Calculated properties

HCOOH(ads) on CO-precovered Mo(110) with a CO areal density of 7.1 × 10^14 cm⁻² (periodic surface cell of 1.12 square nanometres) was studied in rev-vdW-DF2, where its shortest bond from adsorbate O to surface Mo equals 2.09 Å, its shortest bond from adsorbate C to surface Mo equals 2.40 Å, its longest O-C bond length within the adsorbate equals 1.44 Å, its C-H bond length within the adsorbate equals 1.10 Å and its O-H bond length within the adsorbate equals 1.00 Å.